DFT results

The reaction Sn-O + NH3 → Sn-NH2 + H-O of one molecule with one Sn-O bond in glassy ZnSnO3 (at a typical 2.03 Å Sn–O bond (attacked Sn with CN = 6 to O, leaving O bound to 1 Zn + 2 Sn, angles 106° and 128° to the bond), initial state with the molecule next to it) was studied in r2SCAN+rVV10 (remark: a learned potential made the glass; other bonds change too), where its net charge on the attacked Sn by Bader partitioning equals 2.52 e, its Bader charge on the leaving O atom equals -1.28 e, its partial charge (Bader) on the molecule's N equals -1.37 e and its q_Bader(transferred H) equals 0.47 e.
The reaction Sn-O + H2O → Sn-OH + H-O of one molecule with one Sn-O bond in glassy SnO2 (TS for attack on Sn at one typical site: 2.05 Å bond, Sn with 6 O neighbors, leaving O with 3 Sn neighbors, angles to the bond 102° and 130°) was studied in r2SCAN+rVV10 (remark: a learned potential made the glass; other bonds change too; the attacked bond doesn't fully break), where its net charge on the attacked Sn by Bader partitioning equals 2.54 e, its Bader charge on the leaving O atom equals -1.33 e, its partial charge (Bader) on the molecule's O equals -1.32 e and its q_Bader(transferred H) equals 0.67 e.